- aqueous [Bi(C5H7O2)(H2O)6]²⁺, square antiprismatic, singlet, ligand bound by 2 carbonyl O; ligand, in any protonation state: acetylacetonate: ωB97M-V/SMD//B3LYP-D4 with no outer waters HOMO energy -9.154 eV, LUMO energy (may be a diffuse state) 0.431 eV, continuum solvation energy -808.8 kJ/mol, dipole moment (about the center of mass) 5.81 D
- [Ru(C$_5$HF$_6$O$_2$)(H$_2$O)$_4$]2+ (solvent: water), octahedral, doublet, ligand bound by 2 carbonyl O; ligand, in any protonation state: hexafluoroacetylacetonate: ωB97M-V/SMD//B3LYP-D4 with no outer waters HOMO energy -10.074 eV, LUMO energy (may be a diffuse state) -1.745 eV, continuum solvation energy -940.1 kJ/mol, dipole moment (about the center of mass) 24.66 D
- water-solvated [Ag(C$_2$H$_2$N$_3$)(H$_2$O)] complex, linear, singlet, ligand bound by 1 ring N; ligand, in any protonation state: 1,2,4-triazole: ωB97M-V/SMD//B3LYP-D4 with no outer waters HOMO energy -9.254 eV, LUMO energy (may be a diffuse state) 0.551 eV, continuum solvation energy -120.6 kJ/mol, dipole moment 14.18 D
- [Cu(C$_2$O$_4$)(OH)(H$_2$O)$_2$]- in aqueous media, square pyramidal, doublet, ligand bound by 2 carboxyl O; ligand, in any protonation state: oxalate: ωB97M-V/SMD//B3LYP-D4 with no outer waters HOMO energy -9.505 eV, LUMO energy (may be a diffuse state) 0.045 eV, continuum solvation energy -390.0 kJ/mol, dipole moment (about the center of mass) 18.72 D
- [ZrCl$_6$]2− in water, singlet octahedral complex: ωB97M-V/SMD//B3LYP-D4 with no outer waters HOMO energy -9.668 eV, LUMO energy (may be a diffuse state) 0.441 eV, continuum solvation energy -652.2 kJ/mol, dipole moment (about the center of mass) 0.01 D
- water-solvated [Zn(C$_2$O$_4$)(H$_2$O)$_4$] complex, octahedral, singlet, ligand bound by 2 carboxyl O; ligand, in any protonation state: oxalate: ωB97M-V/SMD//B3LYP-D4 with no outer waters HOMO energy -9.680 eV, LUMO energy (may be a diffuse state) 0.466 eV, continuum solvation energy -330.6 kJ/mol, dipole moment 25.57 D
- [Fe(C$_2$H$_3$O$_3$)(H$_2$O)$_4$]2+ (solvent: water), octahedral, sextet, ligand bound by 1 alcohol O and 1 carboxyl O, protonated at carboxyl O; ligand, in any protonation state: glycolate: ωB97M-V/SMD//B3LYP-D4 with no outer waters HOMO energy -10.732 eV, LUMO energy (may be a diffuse state) -1.603 eV, continuum solvation energy -903.2 kJ/mol, dipole moment (about the center of mass) 12.04 D
- water-solvated [In(C$_6$H$_6$NO$_6$)(H$_2$O)$_3$] complex, capped octahedral, singlet, ligand bound by 1 amine N and 3 carboxyl O; ligand, in any protonation state: nitrilotriacetate: ωB97M-V/SMD//B3LYP-D4 with no outer waters HOMO energy -9.846 eV, LUMO energy (may be a diffuse state) 0.267 eV, continuum solvation energy -329.9 kJ/mol, dipole moment 18.03 D
- aqueous [Y(HPO4)(H2O)8]⁺, capped square antiprismatic, singlet, ligand bound by 1 phosphoryl O, protonated at phosphoryl O; ligand, in any protonation state: phosphate: ωB97M-V/SMD//B3LYP-D4 with no outer waters HOMO energy -9.814 eV, LUMO energy (may be a diffuse state) 0.398 eV, continuum solvation energy -533.3 kJ/mol, dipole moment (about the center of mass) 26.40 D
- [Ni(C$_3$H$_3$NS)(H$_2$O)$_5$]2+ (solvent: water), octahedral, triplet, ligand bound by 1 ring N; ligand, in any protonation state: thiazole: ωB97M-V/SMD//B3LYP-D4 with no outer waters HOMO energy -9.854 eV, LUMO energy (may be a diffuse state) 0.407 eV, continuum solvation energy -834.8 kJ/mol, dipole moment (about the center of mass) 9.97 D
- aqueous [Ru(C2H4NO2)(H2O)4]⁺, octahedral, singlet, ligand bound by 1 amine N and 1 carboxyl O; ligand, in any protonation state: glycinate: ωB97M-V/SMD//B3LYP-D4 with no outer waters HOMO energy -7.854 eV, LUMO energy (may be a diffuse state) 0.475 eV, continuum solvation energy -419.3 kJ/mol, dipole moment (about the center of mass) 19.16 D
- [VCl(H$_2$O)$_5$]⁺ in aqueous solution, octahedral quartet, three unpaired electrons: ωB97M-V/SMD//B3LYP-D4 with no outer waters HOMO energy -7.614 eV, LUMO energy (may be a diffuse state) 0.385 eV, continuum solvation energy -383.3 kJ/mol, dipole moment (about the center of mass) 15.39 D